According to r²SCAN+rVV10, the BaPd$_2$Sb$_2$(001) surface (space group I4/mmm) (terminated by Ba over Sb) has a work function of 1.90 eV.